- GeNCl (Pca21): r2SCAN+D4 net moment 0.00 μB/atom
- HfGe2O6 (P-31m, no. 162): PBE net moment 0.00 μB/atom
- Cu3CsSe2 (P-3m1, no. 164): PBE net moment 0.00 μB/atom
- VNbLaSrO6 (Pc, no. 7): r2SCAN net moment 0.00 μB/atom
- NbCsBr3 (P63/mmc, no. 194): r2SCAN net moment 0.00 μB/atom
- Ni2WNbB2 (Pmn21, no. 31): PBE net moment 0.00 μB/atom
- LuAl3C3 (P63/mmc): r2SCAN+D3 net moment 0.00 μB/atom
- In4Rb5I9 (I4/mmm, no. 139): r2SCAN net moment 0.00 μB/atom